First-principles data

Cs$_{2}$Zr$_{9}$Ru$_{12}$Al$_{5}$Sb$_{2}$ (No. 115) | r2SCAN meta-GGA | V/N 20 Å³/atom
V$_{2}$TcSi (No. 216) | DFT (PBEsol) | V/N 13 Å³/atom
sodium germanate (Na$_{2}$GeO$_{3}$) (No. 36) | HSE06 hybrid DFT | calculated E$_{gap}$ 5.0 eV
CaCu$_{2}$Ga$_{5}$ (No. 71), (1 0 3) slab | r2SCAN meta-GGA | E$_{ads}$(H) from r2SCAN 0.00 eV | r2SCAN-calculated adsorption energy E$_{ads}$ for CO -1.00 eV | r2SCAN adsorption energy of H relative to that of CO 1.00 eV
RaHfS$_{3}$ (No. 194) | r²SCAN+rVV10 | V/N 26 Å³/atom
KInS$_{2}$ (No. 15) | HSE06+D3 | calculated E$_{gap}$ 3.3 eV
Sr$_{5}$N$_{3}$ (No. 12) | r²SCAN+rVV10 | E$_{f}$ -0.7 eV atom⁻¹
SrMg2F6 (P-31m) | TDDFT on the F centre (PBE0, in an embedded cluster) | mean F-center absorption energy (TDDFT) 4.25 eV | lowest F-center absorption energy (TDDFT) 3.90 eV | F-center band splitting (TDDFT) 0.86 eV
LiTiTa$_{3}$N$_{5}$ (No. 25), (1 1 1) slab | r2SCAN meta-GGA | surface energy per unit area 2.3 J/m2
Al2SeO6 (P42/mnm), (100) surface | r2SCAN meta-GGA | valence band maximum below the vacuum level 8.3 eV
CuSi2N3 (Cmc21) | r2SCAN meta-GGA | ρ 4.52 g/cm^3 | energy relative to competing phases 136 meV per atom | cohesion energy 5.46 eV atom⁻¹
Ti$_{2}$Mo$_{2}$N$_{3}$ (No. 65) | DFT (PBEsol) | calculated E$_{gap}$ 0.0 eV
Li$_{6}$Pt$_{2}$Cu (No. 166) | r2SCAN meta-GGA | V/N 13 Å³/atom
Zn$_{8}$Ta$_{7}$O$_{24}$(NSO$_{3}$) (No. 1) | r²SCANh | V/N 12 Å³/atom
Nd$_{3}$Sc$_{2}$Ga$_{3}$O$_{12}$ garnet | HSE06 hybrid DFT (remark: 4f levels left out) | calculated E$_{g}$^dir 5.05 eV | calculated fundamental gap including spin–orbit effects 5.02 eV
Li$_{2}$V$_{7}$Si$_{4}$S$_{16}$ (No. 1) | r²SCAN+rVV10 | incompressibility 70 GPa
Sc$_{8}$ThN$_{9}$ (No. 139) | r2SCAN meta-GGA | E$_{f}$ -2.1 eV atom⁻¹
Ba$_{7}$CuFe$_{8}$As$_{16}$O$_{44}$ (No. 1) | r²SCAN+U | E$_{f}$ -1.9 eV atom⁻¹
Ba$_{6}$Y$_{6}$CoPd$_{24}$Zn$_{8}$ (No. 221) | r2SCAN meta-GGA | shear modulus μ 35 GPa | Young's modulus (Y) 91 GPa
BaSrSiO$_{4}$ (No. 62) | r2SCAN meta-GGA | incompressibility 86 GPa
Ba$_{2}$Ru$_{2}$Cu$_{4}$As$_{3}$P$_{2}$ (No. 139) | r2SCAN meta-GGA | ρ 6.76 g/cm^3 | cohesion energy 4.31 eV atom⁻¹ | Fermi-level density of states 0.516 per eV per atom
ScRe$_{3}$Al$_{6}$B$_{2}$ (No. 191), (20-21) slab | r2SCAN meta-GGA | vacuum work function 4.4 eV
CuMn$_{2}$AlO$_{6}$ (No. 2), (0 0 1) slab, on: cation | r²SCAN+U | E$_{ads}$ (CO, metal/metalloid ion site) -2.12 eV
CaNiSi$_{2}$ (No. 63) | r2SCAN meta-GGA | shear modulus μ 59 GPa | Young's modulus (Y) 148 GPa